DFT results

## Sc3CoPt2 (#123)
SCAN results
near-Fermi-level density of states (DOS, window half-width ≈ 0.2 eV): 0.388 states/eV per atom
spin polarisation near the Fermi level: 29.57 %
largest on-site spin moment: 1.406 μB

## TiAgGa (#194), +1.5% (0001) biaxial strain, out-of-plane dimension fixed
optB88-vdW results
near-Fermi-level density of states (DOS, window half-width ≈ 0.2 eV): 0.939 states/eV per atom